First-principles data

Task: estimate the DFT-r2SCAN result for KMnMoO4F (C2/c).
Answer: maximum local magnetic moment 4.13 Bohr magnetons, volume magnetization μ0M 0.00 T and min(E_non-FM) − EFM -33 meV per magnetic atom